compound	space group	case	method	remark	result
BaMnP2O7	P-1, No. 2	-	DFT-HSE06	-	E_form -2.7 eV/atom
V2RhGa (100)	I4/mmm, No. 139	t_film = 10.3 Å	HSEsol	-	density of states within about 0.2 eV of the Fermi energy 0.503 states/eV per atom
CaTiIr2Ge (100)	I-4m2, No. 119	t_film = 4.0 Å	DFT-r2SCAN	-	work function Φ 3.5 eV
MnPd8	I4/mmm, No. 139	-	DFT-HSE06	-	density of states within about 0.2 eV of the Fermi energy 0.442 states/eV per atom; spin polarization ratio near the Fermi energy -56.79 %; max. atomic spin moment ms 4.392 μ_B
TiFeP	P-62m	(10-10) surface, 20.4 Å film	DFT-PBEsol	-	work function Φ 3.8 eV
Pt6PdAl	P4/mmm, No. 123	-	DFT (LDA)	-	density of states within about 0.4 eV of the Fermi energy 0.945 states/eV per atom
Ga3Al2N2P3	I-4m2, No. 119	-	DFT-PBEsol	-	bulk elastic modulus 113 GPa
FeNiGe4	Cmmm, No. 65	-	DFT-HSE06	-	density of states within about 0.4 eV of the Fermi energy 0.168 states/eV per atom; spin polarization ratio near the Fermi energy 27.42 %; max. atomic spin moment ms 1.575 μ_B
InSnSb2	R-3m	Ga substituting for In, 1 in 7	optB86b-vdW	-	density of states within about 0.4 eV of the Fermi energy 0.524 states/eV per atom
TiCoPtGa	I-4m2, No. 119	-	DFT-r2SCAN	-	lattice parameter along the a axis 3.880 Å; lattice parameter c 7.193 Å; ρ_calc 11.39 g/cm^3; avg. NN distance rNN 2.645 Å; smallest interatomic separation 2.645 Å
MoRh2	Cmcm, No. 63	neutral antisite rhodium on the molybdenum sublattice, Rh-rich limit, 36-atom supercell	DFT-PBEsol	-	formation energy -0.4 eV
MnRh4CuGa2	P4/mmm, No. 123	neutral antisite gallium on the manganese sublattice, supercell size: 32 atoms	DFT-r2SCAN	not the ground state	mean radial displacement of the defect's first coordination shell (positive outward) -0.039 Å; maximum atomic displacement in the host lattice 0.039 Å
Hf2Ta5NbC6	R3m, No. 160	well-separated dopants	OFR2	-	density of states within about 0.4 eV of the Fermi energy 0.410 states/eV per atom
MgBeZn2Te4 (11-20)	P3m1, No. 156	t_film = 4.2 Å	DFT-HSE06	-	calculated E_gap 3.8 eV
La3Cu2	I4/mmm, No. 139	-	MACE-MPA-0 (machine-learned potential)	without LO-TO splitting	highest optical phonon frequency at Γ 100 1/cm
NbWSe3Te	P3m1	As substituting for Te (site 2 of 2), 1 in 6	rVV10	-	density of states within about 0.4 eV of the Fermi energy 0.584 states/eV per atom
Ta4NbW (101)	P4/mmm, No. 123	t_film = 9.3 Å	DFT (LDA)	-	density of states within about 0.2 eV of the Fermi energy 1.191 states/eV per atom
TiMn7In	Imm2, No. 44	-	vdW-DF-cx	doubtful: it includes the strain energy of another functional's geometry	E_form 0.1 eV/atom
Fe3Al2Si3	P-1	Ta substituting for Al (13-fold site), 1 in 8	DFT (LDA)	-	total spin moment ms of the cell 0.011 μ_B; max. atomic spin moment ms 0.003 μ_B
In7AlP4As4	Pm, No. 6	silicon at the arsenic position (site 3 of 4), x_Si = 25%	WC	-	calculated ε(lowest unoccupied) − ε(highest occupied) 0.000 eV
Ca2LaYGa4Si4	C2/m, No. 12	-	DFT-HSE06	-	mean atomic volume 22 Å³ per atom
Fe3Co5Ni2	Cm	-	DFT-PBEsol	-	lattice parameter along the a axis 15.20 Å; b-axis lattice constant 2.453 Å; lattice parameter c 5.886 Å
CdSb2	P-3m1	-	DFT (LDA)	-	calculated E_gap 0.0 eV
Ag3Te	I4/mmm, No. 139	-	PET-OMAD-S (machine-learned potential)	-	mean atomic volume 19 Å³ per atom
Ta2Se3S3	Pm	-	rev-vdW-DF2	-	mean atomic volume 20 Å³ per atom
Nb3Mn7FeIn	P3m1	Sc substituting for Nb (next to 3 In, 12 Mn and 1 Nb), 1 in 9	r²SCAN+SOC	-	density of states within about 0.4 eV of the Fermi energy 1.155 states/eV per atom
MgScTiS4	Imma, No. 74	cobalt at the titanium position, 1-in-4 replacement	DFT-PBEsol	-	density of states within about 0.4 eV of the Fermi energy 0.406 states/eV per atom; spin polarization ratio near the Fermi energy 48.57 %; total spin moment ms of the cell 2.769 μ_B; max. atomic spin moment ms 0.752 μ_B
In2Al2N3P	Pm, No. 6	neutral vacant phosphorus site (next to 2 Al and 2 In), supercell size: 32 atoms	DFT-HSE06	-	calculated widest gap in the density of states around EF 0.662 eV; calculated ε(lowest unoccupied) − ε(highest occupied) 0.000 eV
Cd5Se4Te (100)	I-4, No. 82	t_film = 14.6 Å	GAM	doubtful: it includes the strain energy of another functional's geometry	E_surf 0.5 J/m2
SrCuAs	P63/mmc, No. 194	tin at the arsenic position, x_Sn = 4.17%	DFT-r2SCAN	-	lattice parameter along the a axis 4.253 Å; lattice parameter c 8.617 Å; average distance from the dopant site to its 3 nearest neighbors 2.557 Å; volumetric strain based on volume per atom 0.860 %
Cs2MgSnTe4	I-42m, No. 121	-	DFT-r2SCAN	-	average electron effective mass 0.53 mₑ
ZrCd (110)	P4/nmm, No. 129	t_film = 8.7 Å	DFT-r2SCAN	-	work function Φ 3.7 eV